DFT results

Task: estimate the SevenNet-0 (machine-learned potential) result for Cd1 Mg2 Se4 Zn1 in No. 111.
Answer: compression modulus 48 GPa